Computed values

Formula, Space group, Functional, Density of states within about 0.2 eV of the Fermi level [states/eV per atom]
ReVS3Se, "P3m1, no. 156", SCAN+rVV10, 0.847